* a shorted capacitor of tetragonal (P42/nmc) Hf0.5Zr0.5O2 (100) between Ni(001) electrodes, 8 cation planes thick, ordered alloy, clamped to the polar phase's lattice, pseudocubic indices, fourfold axis in the plane along the polar phase's long axis, fcc Ni strained to fit the film, abrupt single-domain model, at the wider of its two interfaces: r2SCAN+rVV10 (remark: not checked against measurements) density of atomic contacts across the interface between film-side O and electrode-side Ni 15.1 per nm², minimum d(O–Ni) across the interface (film O, electrode Ni) 1.94 Å, average length of interfacial contacts between O atoms of the film and Ni atoms of the electrode 1.99 Å, density of atomic contacts across the interface between film-side Zr and electrode-side Ni 15.1 per nm², minimum d(Zr–Ni) across the interface (film Zr, electrode Ni) 2.71 Å, average length of interfacial contacts between Zr atoms of the film and Ni atoms of the electrode 3.17 Å